DFT results

formula; symmetry; case; theory; result
tetragonal AgSr₂; I4/mmm, #139; on the lattice of Ba2Ag; r2SCAN; "average electron speed at the Fermi level 4.202 10⁵ m/s; ħω_p (directional average) 4.139 eV; ab-plane unscreened plasma frequency 4.067 eV; Drude plasma energy ħω_p along the c axis 4.279 eV; orientation-averaged ρλ product 16.28 10⁻¹⁶ Ω m²; in-plane ρλ product 16.18 10⁻¹⁶ Ω m²"
tetragonal GaInSbP; P4/nmm, #129; on the lattice of InGaSbAs; HISS; theoretical Eg 0.0 eV
rhombohedral PbZrCaSrO₆; R3, #146; +1.6% uniaxial strain along [1-100], other dimensions held; HSEsol+SOC; theoretical Eg 3.7 eV
tetragonal MnCuYGe₂; I-4m2, #119; -; LDA; minimum optical phonon frequency ω_min at the Γ point (imaginary modes negative) 108.0 cm^-1